With EAM (force field), we obtain for Ag5Cu3 (space group P4/mmm) (-0.75% uniaxial strain along [110]) a lowest zone-center optical phonon frequency (negative if imaginary) of 50.08 cm⁻¹.
Calculations on Sc4As3Se (space group Cmmm) with MACE-MPA-0 (machine-learned potential) (remark: without LO-TO splitting) yield a highest optical phonon frequency at Γ of 249 cm⁻¹.
Calculations on Mg3GaN3 (space group P4/mmm) with SevenNet-0 (machine-learned potential) yield a formation enthalpy of -0.53 eV/atom.
With DFT-r2SCAN, we obtain for CaPbTeBr2 (space group P2/m) (remark: doubtful: it includes the strain energy of another functional's geometry) a formation enthalpy of -1.56 eV/atom.
Calculations on TaWC (space group Cm) with DFT-r2SCAN yield a calculated band gap of 0.00 eV.
With DFT-PBEsol, we obtain for GaSb (gallium antimonide) (space group R-3m) (+2% uniaxial strain along [0001]) a volume of 29.1 Å^3/atom.
Calculations on orthorhombic barium disilicide (space group Pnma) (+1.5% uniaxial strain along [001]) with DD-r2SCANH yield a calculated band gap of 1.41 eV. In experiments on unstrained BaSi2 (Pnma), the band gap is 1.3 eV.
With DFT-PBEsol, we obtain for Zr4C2SbS (space group P-6m2) a bulk resistivity at room temperature of 22.5 μΩ-cm.